Simulation summary

AlZnTa2 in Amm2, (001) biaxial strain, ε_∥ = +3%, ε_⊥ = 0 by rev-vdW-DF2 => average DOS within approximately ±0.2 eV of the Fermi level 0.503 states/eV per atom, average Fermi velocity 3.752 10⁵ m/s
Au3AgTa6 in Amm2 by DFT (LDA) => average DOS within approximately ±0.2 eV of the Fermi level 0.640 states/eV per atom
Mn2FeSi in F-43m by DFT-PBEsol (remark: not the ground state; doubtful) => average DOS within approximately ±0.2 eV of the Fermi level 0.385 states/eV per atom, average Fermi velocity 1.604 10⁵ m/s, DOS spin polarization near E_F 58.94 %, Hill shear modulus 145.5 GPa, Young's modulus (Voigt–Reuss–Hill average) 367.0 GPa, stiffness matrix element C11 392.0 GPa
Pt2HfSe4Te2 in P-3m1, lattice fixed to that of TiPt2Se4Te2 by r2SCAN+SOC (remark: doubtful) => average DOS within approximately ±0.2 eV of the Fermi level 0.271 states/eV per atom
CuAg2Fe in P4/mmm by hybrid DFT (HSE06) => average DOS within approximately ±0.2 eV of the Fermi level 0.316 states/eV per atom, DOS spin polarization near E_F -23.09 %, maximum local spin moment 3.437 Bohr magnetons
CuRhTe4 in P2/m, at 8 GPa by hybrid DFT (HSE06) => average DOS within approximately ±0.2 eV of the Fermi level 0.295 states/eV per atom
W2HfS6 in P-31m by r2SCAN+D3(BJ) => average DOS within approximately ±0.2 eV of the Fermi level 0.451 states/eV per atom
Ni5Mg in Cmmm by optB88-vdW => average DOS within approximately ±0.2 eV of the Fermi level 1.259 states/eV per atom, DOS spin polarization near E_F -60.53 %, maximum local spin moment 0.423 Bohr magnetons
Ga2Ti2La in I4/mmm by hybrid DFT (HSE06) => average DOS within approximately ±0.2 eV of the Fermi level 0.611 states/eV per atom, DOS spin polarization near E_F -1.55 %, maximum local spin moment 1.097 Bohr magnetons
WVNbTi in F-43m by HSEsol+SOC => average DOS within approximately ±0.2 eV of the Fermi level 1.258 states/eV per atom, average Fermi velocity 4.655 10⁵ m/s
CsCl-type MgAu, (001) biaxial strain, ε_∥ = +2.25%, ε_⊥ = 0 by DFT (r2SCAN) => average DOS within approximately ±0.2 eV of the Fermi level 0.276 states/eV per atom, average Fermi velocity 13.93 10⁵ m/s, strain energy 9.506 meV per atom, mean in-plane stress σ_∥ (positive = tensile) 3.746 GPa
Sn2In2AuSb in R-3m by DFT (r2SCAN) => average DOS within approximately ±0.2 eV of the Fermi level 0.383 states/eV per atom, intraband plasma frequency ω_p (isotropic average) 7.395 eV, bare in-plane plasma frequency ω_p,ab 7.865 eV, unscreened plasma frequency along c 6.350 eV, orientationally averaged ρλ figure of merit 10.42 10⁻¹⁶ Ω m², in-plane ρ_0 × λ (⊥ c) 9.634 10⁻¹⁶ Ω m²
fcc Pt by DFT (LDA) => average DOS within approximately ±0.2 eV of the Fermi level 1.847 states/eV per atom, average Fermi velocity 4.250 10⁵ m/s, intraband plasma frequency ω_p (isotropic average) 8.728 eV, orientationally averaged ρλ figure of merit 3.488 10⁻¹⁶ Ω m²; vs experiment: plasma energy = 5.15 eV (fcc, optical)
GeSi6C in P3m1 by DFT-PBEsol => average DOS within approximately ±0.2 eV of the Fermi level 0.121 states/eV per atom
IrRuMoO6 in P3m1, -1% (0001) biaxial strain by DFT-PBEsol => average DOS within approximately ±0.2 eV of the Fermi level 0.341 states/eV per atom, DOS spin polarization near E_F -11.14 %, maximum local spin moment 1.245 Bohr magnetons, strain energy 3.228 meV per atom, mean in-plane stress σ_∥ (positive = tensile) -5.127 GPa
Rh5Ta3 in Cmmm, (001) biaxial strain, ε_∥ = +1.6%, ε_⊥ = 0 by hybrid DFT (HSE06) => average DOS within approximately ±0.2 eV of the Fermi level 0.457 states/eV per atom, strain energy 13.54 meV per atom, mean in-plane stress σ_∥ (positive = tensile) 8.606 GPa
Ru3Si in Fm-3m by r2SCAN+SOC => average DOS within approximately ±0.2 eV of the Fermi level 0.906 states/eV per atom, maximum local spin moment 1.706 Bohr magnetons, maximum absolute site-resolved orbital moment m_orb 0.063 Bohr magnetons
Pt2Zr in I4/mmm by BLYP => average DOS within approximately ±0.2 eV of the Fermi level 0.509 states/eV per atom, average Fermi velocity 3.814 10⁵ m/s
Mo4Cr in R-3m by PBEsol+SOC => average DOS within approximately ±0.2 eV of the Fermi level 0.688 states/eV per atom
Sc2InYTe2 in P4mm by r2SCAN+rVV10 => average DOS within approximately ±0.2 eV of the Fermi level 0.934 states/eV per atom
YZrIr2Al in I-4m2 by DFT (LDA) => average DOS within approximately ±0.2 eV of the Fermi level 0.716 states/eV per atom
NiCu2Mo in P4/mmm by PBEsol+SOC => average DOS within approximately ±0.2 eV of the Fermi level 1.495 states/eV per atom
Ag2LaGeSi in I4mm by DFT (LDA) => average DOS within approximately ±0.2 eV of the Fermi level 0.266 states/eV per atom
Ag2NiIr2 in R-3m by optB88-vdW => average DOS within approximately ±0.2 eV of the Fermi level 0.946 states/eV per atom, DOS spin polarization near E_F -11.47 %, maximum local spin moment 0.213 Bohr magnetons